{"compound": "a rearranged form of fluorinated wurtzite ZnO(10-10), with F, after replacing 3.0 O per nm² by 2 F each", "system": "1.34 nm² cell", "method": "RPBE//r²SCAN+rVV10", "remark": "a rebuilt layer, which a real surface needn't reach", "shift of the vacuum level from the unmodified surface (against the potential deep in the slab) [eV]": 0.38}
{"compound": "bare InP(110)", "system": "etch step Br2(g) → Br (on 1 In) + Br (on 1 P) (Br2 breaking its Br-Br bond), 1.47 nm² cell", "method": "r²SCAN+rVV10", "remark": "the saddle may be that of another motion", "Br-Br distance at the transition state (a bond that the reaction breaks) [Å]": 2.46, "lower bound on the transition state's imaginary frequency [cm-1]": 57}
{"compound": "an isolated pair of neutral La and Re atoms", "system": "lowest electronic state found, positive if the Re end is positive", "method": "scalar-relativistic r²SCAN", "dipole moment (1.5 Å apart) [D]": -1.55, "dipole moment (1.6 Å apart) [D]": -1.82, "dipole moment (1.8 Å apart) [D]": -5.57, "dipole moment (2 Å apart) [D]": -5.75, "dipole moment (2.2 Å apart) [D]": -5.21}
{"compound": "silicon (111) surface, initially bare with a (2×2) adatom and rest-atom structure, with 1.3 × 10¹⁴ I atoms/cm² adsorbed", "system": "1.53 nm² slab cell", "method": "HSE06//r²SCAN+rVV10", "remark": "a rebuilt layer, which a real surface needn't reach; r2SCAN+rVV10 missed its lab check on level shifts", "shift of the vacuum level from the unmodified surface (against the potential deep in the slab) [eV]": 0.14}
{"compound": "parallel bilayer of GaSe-type InTe in AbbA AbbA stacking", "system": "sites labeled bottom to top, uppercase for anions and lowercase for cations", "method": "r²SCAN+rVV10", "remark": "not checked against measurements", "energy relative to AbbA BccB stacking [meV per unit cell]": 97.21, "interlayer spacing between the facing atomic planes [Å]": 4.259}
{"compound": "step H₂* + F* → HF* + H* on Ru(0001) with a preadsorbed F coverage of 11.8 nm⁻²", "system": "slab cell with a surface area of 1.02 nm²", "method": "r²SCAN+rVV10//rev-vdW-DF2", "remark": "the same calculation in rev-vdW-DF2 missed its lab check on clean surfaces' barriers", "activation barrier from the separately adsorbed reactants [eV]": 0.33}
{"compound": "(101)-oriented alpha-cristobalite SiO₂ with 4.9 Q3 Si-OH surface sites per nm²", "system": "band of the symmetric C-H stretch of CH3 bonded to Al (2 modes per cell) at the reacting site after the step O-SiMe3* + AlMe3 → O-AlMe2* + SiMe4 (earlier: SiMe3(NMe2) binds at O-H and loses NMe2 as HNMe2), 1.6 nm² per periodic cell", "method": "r²SCAN+rVV10", "remark": "such values missed their lab check in r2SCAN+rVV10; the product may have lower forms", "harmonic wavenumber (intensity-weighted mean) [cm-1]": 2979, "anharmonic wavenumber (Morse estimate) [cm-1]": 2851, "harmonic wavenumber with D in place of H [cm-1]": 2143}
{"compound": "exchange reaction TiH(CH₃)Cl₂(g) + SiH₄(g) → TiH₂(CH₃)Cl(g) + SiH₃Cl(g)", "method": "r²SCAN-D4//ωB97X-D3(BJ)", "remark": "not checked against measurements; the saddle lies below the separated products", "activation enthalpy at 298 K (from separated reactants, singlet path) [kJ/mol]": 102.2}